DFT results

formula	symmetry	case	theory	remark	lattice thermal conductivity reduction at 300 K [%]	thermal resistivity increment ΔW (300 K) [m K/kW]
zinc-blende GaSb	F-43m	Hf on Ga's site, charge +1, no free-carrier scattering, 1e20 defects/cm³	PBEsol (partly with r2SCAN force constants) + T-matrix and Boltzmann transport	the same calculation in r2SCAN missed its lab check on dopants that give free carriers; the defect's scattering is probably a little low; the host's gap nearly or wholly closes in this functional	62	54
zinc-blende GeSi	-	Pt at an interstitial site, ordered model, charge q = 0, n_def = 1×10²⁰ cm⁻³	HSE06 (partly with r2SCAN force constants) + T-matrix and Boltzmann transport	the same calculation in r2SCAN missed its lab check; may not be converged in the phonon mesh; from a small supercell, whose images affect the defect strongly; the real, disordered material conducts heat much less well; rough, as an atom is too loosely held to be harmonic	78	27